1. P21/c LaTaO4(001) on Cmcm La3TaO7(001): r2SCAN+rVV10 with HSE06 band edges valence offset (film less substrate) -0.558 eV, conduction offset (film less substrate) -0.487 eV
2. RbLuS$_2$(0001) on a Bi$_2$O$_2$S(021) substrate: r2SCAN+rVV10 with HSE06 band edges valence offset (film less substrate) 1.25 eV, conduction offset (film less substrate) 3.15 eV
3. InTaO$_4$(110) on a SiC(110) [F-43m] substrate: r2SCAN+rVV10 with HSE06 band edges valence offset (film less substrate) -2.25 eV, conduction offset (film less substrate) 0.889 eV
4. Al$_5$C$_3$N(0001) on a WSe$_2$(0001) substrate: r2SCAN+rVV10 with HSE06 band edges valence offset (film less substrate) 0.447 eV, conduction offset (film less substrate) 1.33 eV
5. CaMnO$_3$(010) on a GeAsSe(001) substrate: r2SCAN+rVV10 with HSE06 band edges valence offset (film less substrate) -0.820 eV, conduction offset (film less substrate) -1.19 eV
6. YAlO$_3$(100) on a MnTiO$_3$(10-14) substrate: r2SCAN+rVV10 with HSE06 band edges valence offset (film less substrate) -1.79 eV, conduction offset (film less substrate) 2.21 eV
7. Ag$_2$O(110) on a Ge(110) substrate: r2SCAN+rVV10 with HSE06 band edges valence offset (film less substrate) -1.04 eV, conduction offset (film less substrate) -0.684 eV
8. Ca$_3$PN(100) on a SnTe(100) substrate, lattice match 3: r2SCAN+rVV10 with HSE06 band edges valence offset (film less substrate) -0.0773 eV, conduction offset (film less substrate) 1.29 eV
9. GaP(110) on a hexagonal GaN(10-10) substrate, lattice match 2: r2SCAN+rVV10 with HSE06 band edges valence offset (film less substrate) 1.09 eV, conduction offset (film less substrate) 0.108 eV
10. SnS(100) on a Sr$_2$Ta$_2$O$_7$(010) substrate: r2SCAN+rVV10 with HSE06 band edges valence offset (film less substrate) 2.87 eV, conduction offset (film less substrate) -0.261 eV
11. RbHoO$_2$(0001) on a GeSe(100) substrate: r2SCAN+rVV10 with HSE06 band edges (remark: 4f levels left out) valence offset (film less substrate) 0.331 eV, conduction offset (film less substrate) 4.06 eV
12. SrO(100) on a MgBe$_2$N$_2$(0001) substrate: r2SCAN+rVV10 with HSE06 band edges valence offset (film less substrate) -1.75 eV, conduction offset (film less substrate) -2.41 eV
13. BaAl$_2$O$_4$(0001) on a HgCdTe$_2$(100) [zincblende (110)] substrate: r2SCAN+rVV10 with HSE06 band edges valence offset (film less substrate) -2.80 eV, conduction offset (film less substrate) 2.41 eV
14. CaTiO$_3$(010) on a CaO(100) substrate: r2SCAN+rVV10 with HSE06 band edges valence offset (film less substrate) -0.144 eV, conduction offset (film less substrate) -1.53 eV
15. Si$_2$CN$_4$(100) on a hexagonal CdSe(11-20) substrate: r2SCAN+rVV10 with HSE06 band edges valence offset (film less substrate) -1.34 eV, conduction offset (film less substrate) 2.97 eV
16. hexagonal CdS(10-10) on a BaS$_3$(100) substrate: r2SCAN+rVV10 with HSE06 band edges valence offset (film less substrate) -0.480 eV, conduction offset (film less substrate) -0.740 eV